Simulation summary

hexagonal Ru (No. 194), pair of substitutional magnesium (replacing ruthenium) and interstitial oxygen atoms, cell with 96 lattice sites, defect–defect distance 3.11 Å, 2 bridging host atoms, O 4-fold coordinated to Ru
functional: DFT (r2SCAN)
closest O-Ru contact: 1.88 Å